{"formula": "GaN (gallium nitride)", "case": "interstitial fluorine atom neighboring gallium-site manganese, charge +2, spin 1/2, about Cs symmetry, nucleus: Ga with 4 N at 1.92 to 2.01 Å, 3.04 Å from the atom with the most spin, mean of 2 alike", "xc": "PBEsol on HSE06 geometries", "remark": "may be spin-contaminated; the isotropic part lacks core polarization", "isotropic ⁶⁹Ga hyperfine coupling a [MHz]": 34.0, "axial ⁶⁹Ga hyperfine coupling b (A∥ = a + 2b) [MHz]": 3.22}